DFT results

Crystal, Symmetry, Method, Result
Ca5ZnO6, C2/m, r2SCAN, avg. Bader vol. (Ca) 11.3 Å3; avg. Bader vol. (Zn) 10.7 Å3; avg. Bader vol. (O) 14.9 Å3
Na2YIrO6, P2_1/c, r2SCAN, avg. Bader vol. (Na) 8.3 Å3; avg. Bader vol. (Y) 12.3 Å3; avg. Bader vol. (Ir) 10.0 Å3; avg. Bader vol. (O) 14.4 Å3